gaseous WF5(NH2)⁺, doublet, cation of: amidopentafluorotungsten by ωB97X-D3(BJ) => maximum F-W-N angle 180 deg